{"formula": "L10 MnPd", "sg": "P4/mmm, tetragonal", "case": "(101) surface", "xc": "r2SCAN", "*CO adsorption energy ΔE from r2SCAN [eV]": -1.167}
{"formula": "MgCdZn2Te4", "sg": "I-42m, tetragonal", "xc": "HSE06", "theoretical direct band gap [eV]": 2.18, "theoretical E_gap with SO coupling [eV]": 1.88}
{"formula": "ordered Hf0.25Zr0.75C", "sg": "Pm-3m, cubic", "xc": "r2SCAN", "incompressibility [GPa]": 234}
{"formula": "Sc2VAl3", "sg": "R-3m, rhombohedral", "xc": "PBEsol", "remark": "the magnetic order is undecided", "largest atomic magnetic moment [Bohr magnetons]": 0.56, "magnetic polarization J [T]": 0.11, "abs((N_↑ − N_↓)/(N_↑ + N_↓)) at EF [%]": 13, "energy of the lowest non-ferromagnetic order relative to the ferromagnetic state [meV per magnetic atom]": 3}